We ran r2SCAN+rVV10 with HSE06 band edges on Sn on Sb's site in Sb2S3 [P-1] (site 2i at 0.39 0.37 0.83) and found that its N$_{unpaired}$ (q = +1) is 0.00, its N$_{unpaired}$ (q = 0) is 1 and its N$_{unpaired}$ (q = -1) is 0.00.
When Mg vacancy in pyrite-type MgSe2 [Pa-3] (in the growth that favours it most) is calculated with r2SCAN with HSE06 band edges, the defect formation energy at the valence band maximum (q = -2) is 3.54 eV.
We ran DFT (r2SCAN) on a NiTiGe(1 0 0) slab [No. 62] (outermost layer Ti, subsurface Ni) and found that its isotropic surface stress f (tensile positive) is -3.2 N/m.
When the (10-12) surface of SrMg2As2 [P-3m1] (ending in half a plane of Sr over Mg, from the bulk band edges) is calculated with r2SCAN+rVV10, the EA is 1.8 eV.
We ran r2SCAN with HSE06 band edges on a Se antisite on the F site in CuBaSeF [No. 129] and found that its (0/-) acceptor level above the valence band is 0.10 eV and its (0/-) acceptor level below the conduction band is 2.45 eV.
We ran r2SCAN with HSE06 band edges on a N atom occupying a Se lattice site in ordered CuGaSe$_{0.5}$S$_{1.5}$ [No. 5] (in the growth regime where the defect forms most readily) and found that its defect formation energy at the valence band maximum (q = 0) is 2.63 eV and its defect formation energy at the valence band maximum (q = -1) is 2.71 eV.
When the vacancy–Re complex (V$_{\mathrm{W}}$–Re$_{\mathrm{W}}$) in tungstenite (tungsten disulfide) [No. 194] is calculated with hybrid DFT (HSE06), the total magnetic moment in charge state 0 is 1 μB, the total magnetic moment in charge state -1 is 0 μB and the total magnetic moment in charge state -2 is 1 μB.
When a Li atom occupying a Sr lattice site in TaInSr$_{2}$O$_{6}$ [No. 12] is calculated with DD-RSH-CAM, the (0/-) acceptor level above the valence band is 1.93 eV and the (0/-) acceptor level below the conduction band is 5.18 eV.
We ran r2SCAN+rVV10 with HSE06 band edges on a Pb atom occupying a Bi lattice site in vacancy-ordered layered perovskite cesium bismuth bromide (in the growth regime where the defect forms most readily) and found that its defect formation energy at the valence band maximum (q = +1) is 1.00 eV, its defect formation energy at the valence band maximum (q = 0) is 1.05 eV and its defect formation energy at the valence band maximum (q = -1) is 2.25 eV.
When a H$_{3}$OCdCl$_{3}$(0 0 1) slab [No. 62] (outermost layer H, subsurface O) is calculated with r2SCAN+rVV10, the specific surface energy is 0.3 J m-2.
We ran r2SCAN with HSE06 band edges on the Sn self-interstitial in ilmenite-type calcium stannate (remark: further charges may be stable) and found that its (4+/2+) transition level above the valence band is 2.86 eV, its (4+/2+) transition level below the conduction band is 1.93 eV, its (2+/0) transition level above the valence band is 3.81 eV and its (2+/0) transition level below the conduction band is 0.99 eV.
We ran DFT (r2SCAN) on a random alloy of Sr0.371Ba0.629O2 [I4/mmm] and found that its average volume per atom is 16 Å3/atom.